{"compound": "TiMoC", "space_group": "P3m1", "system": "Ti_Mo^0, 27-atom cell, from the pure elements", "method": "r2SCAN", "remark": "doubtful: it includes the strain energy of another functional's geometry", "formation energy [eV]": -0.7}
{"compound": "Cd8Zn4SeS7Te4", "space_group": "P1", "method": "r2SCAN", "E_form [eV/atom]": -0.7}
{"compound": "(100)-oriented LiFeAs surface", "space_group": "P4/nmm", "system": "7.6 Å film", "method": "revPBE", "workfunction [eV]": 3.8}
{"compound": "Pb3SSeTe", "space_group": "P3m1", "method": "r2SCAN", "remark": "doubtful: it includes the strain energy of another functional's geometry", "E_form [eV/atom]": -0.6}